DFT results

1. amorphous InZnO_x (In/Zn = 2/1), In atom (bonded to 6 O; 2.78 Å from the defect) at an O vacancy (charge +2; the missing O was bonded to 4 In; nearest metals In at 2.3 Å, In at 2.4 Å, In at 2.5 Å, In at 2.8 Å and Zn at 3.4 Å): HSE06 on r2SCAN geometries (remark: such values missed their lab check, which had only other elements; a learned potential made the glass) quadrupole coupling constant C_Q of ¹¹⁵In -193 MHz
2. amorphous InGaO_x (In/Ga = 2/1), In atom (bonded to 6 O; 3.81 Å from the defect) at an O vacancy holding two H (charge 0; as two H on metals; the missing O was bonded to 2 In and 2 Ga; nearest metals In at 1.9 Å, Ga at 2.1 Å, In at 2.1 Å, Ga at 2.9 Å and Ga at 3.4 Å): HSE06 on r2SCAN geometries (remark: such values missed their lab check, which had only other elements; a learned potential made the glass; includes a lasting rearrangement of the glass) quadrupole coupling constant C_Q of ¹¹⁵In 131 MHz
3. amorphous In-Ga-Zn-O (In:Ga:Zn = 4:1:1), In atom (with a share of the trapped electrons; neighbours O at 2.13, 2.17, 2.22, 2.32 and 2.41 Å; nearest metal In at 2.89 Å; 2.69 Å from the defect) at interstitial H (charge -1; as a hydroxyl; nearest metals In at 2.6 Å, In at 2.7 Å, In at 2.7 Å, In at 2.7 Å and In at 2.7 Å): DFT-r2SCAN (remark: such values missed their lab check, which had only other elements; a learned potential made the glass; the structure isn't a minimum in HSE06; it may ionize in a larger cell; metals trap two of the electrons, and in HSE06 such forms are almost never as stable as charge +1) quadrupole coupling constant C_Q of ¹¹⁵In -145 MHz, EFG asymmetry parameter η 0.70
4. amorphous InZnO_x (In/Zn = 5/1), In atom (neighbours O at 2.03, 2.06, 2.12, 2.23 and 2.40 Å; nearest metal In at 3.27 Å; 2.74 Å from the defect) at interstitial H (charge +1; as a hydroxyl; nearest metals In at 2.5 Å, In at 2.6 Å, In at 2.7 Å, In at 2.8 Å and In at 3.2 Å): DFT-r2SCAN (remark: such values missed their lab check, which had only other elements; a learned potential made the glass) quadrupole coupling constant C_Q of ¹¹⁵In -325 MHz, EFG asymmetry parameter η 0.47
5. amorphous InGaO_x (In/Ga = 3/1), In atom (with a share of the trapped electrons; neighbours O at 2.23, 2.27, 2.32, 2.35 and 2.39 Å; nearest metal In at 2.86 Å; 1.78 Å from the defect) at an O vacancy with one H 3.2 Å away (charge -1; as H on metal; the missing O was bonded to 4 In; the metals nearest to the vacant site are In at 1.8 Å, In at 1.8 Å, In at 2.4 Å, In at 3.8 Å and In at 3.8 Å): LAK on r2SCAN geometries (remark: such values missed their lab check, which had only other elements; a learned potential made the glass; metals trap two of the electrons, and in HSE06 such forms are almost never as stable as charge +1) quadrupole coupling constant C_Q of ¹¹⁵In -172 MHz, EFG asymmetry parameter η 0.68
6. amorphous In-Ga-Zn-O (In:Ga:Zn = 3:1:1), In atom (bonded to 6 O; to 5 O without the defect; 2.80 Å from the defect) at interstitial H (charge -1; as a hydroxyl; nearest metals Ga at 2.5 Å, In at 2.6 Å, In at 2.7 Å, Zn at 2.8 Å and In at 2.8 Å): DFT-r2SCAN (remark: such values missed their lab check, which had only other elements; a learned potential made the glass; it may ionize in a larger cell; metals trap two of the electrons, and in HSE06 such forms are almost never as stable as charge +1; the sign means little, as η is near 1) quadrupole coupling constant C_Q of ¹¹⁵In -208 MHz, EFG asymmetry parameter η 0.99
7. amorphous In-Ga-Zn-O (In:Ga:Zn = 1:2:1), In atom (bonded to 5 O; to 6 O without the defect; 2.31 Å from the defect) at an O vacancy holding one H (charge -1; as H on metal; the missing O was bonded to 2 In and 1 Ga; nearest metals Zn at 1.6 Å, Ga at 1.7 Å, In at 2.3 Å, In at 2.5 Å and In at 3.7 Å): HSE06 on r2SCAN geometries (remark: such values missed their lab check, which had only other elements; a learned potential made the glass; metals trap two of the electrons, and in HSE06 such forms are almost never as stable as charge +1; the sign means little, as η is near 1) quadrupole coupling constant C_Q of ¹¹⁵In 62 MHz
8. amorphous In-Ga-Zn-O (In:Ga:Zn = 2:1:2), In atom (bonded to 5 O; 2.98 Å from the defect) at interstitial H (charge -1; as a hydroxyl; nearest metals In at 2.6 Å, In at 2.7 Å, Ga at 2.7 Å, In at 2.8 Å and In at 3.0 Å): HSE06 on r2SCAN geometries (remark: such values missed their lab check, which had only other elements; a learned potential made the glass; it may ionize in a larger cell; metals trap two of the electrons, and in HSE06 such forms are almost never as stable as charge +1; includes a lasting rearrangement of the glass) quadrupole coupling constant C_Q of ¹¹⁵In -173 MHz
9. amorphous In-Ga-Zn oxide (In:Ga:Zn = 10:1:1), In atom (bonded to 6 O; 2.76 Å from the defect) at interstitial H (charge -1; as a hydroxyl; nearest metals In at 2.6 Å, In at 2.6 Å, In at 2.7 Å, In at 2.8 Å and In at 3.1 Å): DFT-r2SCAN (remark: such values missed their lab check, which had only other elements; a learned potential made the glass; it may ionize in a larger cell; metals trap two of the electrons, and in HSE06 such forms are almost never as stable as charge +1) quadrupole coupling constant C_Q of ¹¹⁵In -104 MHz, EFG asymmetry parameter η 0.88
10. amorphous InGaO_x (In/Ga = 1/1), In atom (bonded to 5 O; 3.41 Å from the defect) at an O vacancy holding one H (charge -1; as H on metal; the missing O was bonded to 2 In and 1 Ga; nearest metals Ga at 1.9 Å, In at 2.3 Å, In at 2.5 Å, In at 3.6 Å and Ga at 3.7 Å): DFT-r2SCAN (remark: such values missed their lab check, which had only other elements; a learned potential made the glass; it may ionize in a larger cell; metals trap two of the electrons, and in HSE06 such forms are almost never as stable as charge +1; the sign means little, as η is near 1) quadrupole coupling constant C_Q of ¹¹⁵In -103 MHz, EFG asymmetry parameter η 0.90
11. amorphous InGaZnO4, In atom (bonded to 6 O; 3.98 Å from the defect) at an O vacancy with one H 3.4 Å away (charge -1; as H on metal; the missing O was bonded to 3 In and 1 Ga; the metals nearest to the vacant site are Ga at 1.5 Å, Zn at 1.9 Å, Ga at 2.2 Å, Zn at 3.2 Å and Ga at 3.3 Å): LAK on r2SCAN geometries (remark: such values missed their lab check, which had only other elements; a learned potential made the glass; metals trap two of the electrons, and in HSE06 such forms are almost never as stable as charge +1; the sign means little, as η is near 1) quadrupole coupling constant C_Q of ¹¹⁵In 142 MHz
12. amorphous In-Ga-Zn-O (In:Ga:Zn = 5:1:6), In atom (bonded to 5 O and 1 H; to 5 O without the defect; 1.90 Å from the defect) at interstitial H (charge -1; as H on metal; nearest metals In at 1.8 Å, In at 1.9 Å, In at 2.8 Å, Ga at 3.1 Å and In at 3.5 Å): HSE06 on r2SCAN geometries (remark: such values missed their lab check, which had only other elements; a learned potential made the glass; usually not the lowest form at this charge; includes a lasting rearrangement of the glass) quadrupole coupling constant C_Q of ¹¹⁵In -286 MHz
13. amorphous In-Ga oxide (In:Ga = 1:5), In atom (bonded to 6 O; 2.94 Å from the defect) at interstitial H (charge +1; as a hydroxyl; nearest metals Ga at 2.3 Å, In at 2.6 Å, Ga at 2.7 Å, In at 2.9 Å and In at 2.9 Å): LAK on r2SCAN geometries (remark: such values missed their lab check, which had only other elements; a learned potential made the glass) quadrupole coupling constant C_Q of ¹¹⁵In 338 MHz
14. amorphous In-Ga-Zn-O (In:Ga:Zn = 1:3:6), In atom (bonded to 4 O at 2.01 to 2.11 Å), defect-free, quenched sample 7: HSE06 on r2SCAN geometries (remark: such values missed their lab check, which had only other elements; a learned potential made the glass) quadrupole coupling constant C_Q of ¹¹⁵In -290 MHz
15. amorphous InZnO_x (In/Zn = 1/5), In atom (with a share of the trapped electrons; neighbours O at 2.13, 2.17 and 2.35 Å; nearest metal Zn at 2.64 Å; 2.64 Å from the defect) at interstitial H (charge -1; as a hydroxyl; nearest metals Zn at 2.2 Å, Zn at 2.3 Å, Zn at 2.4 Å, Zn at 2.4 Å and Zn at 2.5 Å): LAK on r2SCAN geometries (remark: such values missed their lab check, which had only other elements; a learned potential made the glass; metals trap two of the electrons, and in HSE06 such forms are almost never as stable as charge +1; includes a lasting rearrangement of the glass) quadrupole coupling constant C_Q of ¹¹⁵In -416 MHz, EFG asymmetry parameter η 0.21
16. amorphous In-Ga-Zn-O (In:Ga:Zn = 3:2:1), In atom (bonded to 5 O at 2.08 to 2.43 Å), defect-free, quenched sample 4: HSE06 on r2SCAN geometries (remark: such values missed their lab check, which had only other elements; a learned potential made the glass) quadrupole coupling constant C_Q of ¹¹⁵In -276 MHz
17. amorphous In-Ga-Zn-O (In:Ga:Zn = 2:1:3), In atom (bonded to 5 O; 3.59 Å from the defect) at an O vacancy with one H 2.6 Å away (charge -1; as H on metal; the missing O was bonded to 3 In and 1 Zn; the metals nearest to the vacant site are In at 1.8 Å, Zn at 2.3 Å, In at 2.3 Å, In at 2.6 Å and Zn at 2.8 Å): DFT-r2SCAN (remark: such values missed their lab check, which had only other elements; a learned potential made the glass; it may ionize in a larger cell; metals trap two of the electrons, and in HSE06 such forms are almost never as stable as charge +1) quadrupole coupling constant C_Q of ¹¹⁵In 222 MHz, EFG asymmetry parameter η 0.76
18. amorphous InZnO_x (In/Zn = 1/1), In atom (bonded to 5 O; 3.89 Å from the defect) at interstitial H (charge -1; as H on metal; nearest metals In at 1.8 Å, In at 2.7 Å, Zn at 2.9 Å, In at 2.9 Å and Zn at 3.5 Å): LAK on r2SCAN geometries (remark: such values missed their lab check, which had only other elements; a learned potential made the glass; the structure isn't a minimum in HSE06; usually not the lowest form at this charge) quadrupole coupling constant C_Q of ¹¹⁵In -188 MHz
19. In2O3 in the amorphous state, In atom (bonded to 5 O; to 4 O without the defect; 3.52 Å from the defect) at interstitial H (charge -1; as a hydroxyl; nearest metals In at 2.6 Å, In at 2.7 Å, In at 2.8 Å, In at 3.5 Å and In at 3.6 Å): LAK on r2SCAN geometries (remark: such values missed their lab check, which had only other elements; a learned potential made the glass; the structure isn't a minimum in HSE06; it may ionize in a larger cell; metals trap two of the electrons, and in HSE06 such forms are almost never as stable as charge +1; includes a lasting rearrangement of the glass; the sign means little, as η is near 1) quadrupole coupling constant C_Q of ¹¹⁵In 222 MHz
20. amorphous In-Zn oxide (In:Zn = 1:2), In atom (bonded to 5 O; 3.27 Å from the defect) at interstitial H (charge -1; as H on metal; nearest metals Zn at 1.6 Å, In at 2.2 Å, Zn at 2.4 Å, Zn at 3.1 Å and In at 3.3 Å): HSE06 on r2SCAN geometries (remark: such values missed their lab check, which had only other elements; a learned potential made the glass; usually not the lowest form at this charge; the sign means little, as η is near 1) quadrupole coupling constant C_Q of ¹¹⁵In 226 MHz
21. amorphous In-Ga-Zn oxide (In:Ga:Zn = 2:1:1), In atom (bonded to 5 O; 3.77 Å from the defect) at an O vacancy holding one H (charge +1; as H on metal; the missing O was bonded to 1 In, 2 Ga and 1 Zn; nearest metals Ga at 1.8 Å, Zn at 1.8 Å, In at 2.2 Å, Ga at 2.9 Å and In at 3.7 Å): DFT-r2SCAN (remark: such values missed their lab check, which had only other elements; a learned potential made the glass) quadrupole coupling constant C_Q of ¹¹⁵In 225 MHz, EFG asymmetry parameter η 0.19